First-principles data

According to PBEsol ΔSCF on r2SCAN geometries, a nearest-neighbor Be(Ga)–O(N) pair in gallium nitride (GaN) (charge 0, atom: Ga with 3 N at 1.92 to 1.94 Å and 1 O at 1.95 Å, 2.0 Å from the defect) (remark: such values missed their lab check, which had only other elements) has a ΔBE(Ga 2p) vs. defect-free bulk of 0.34 eV.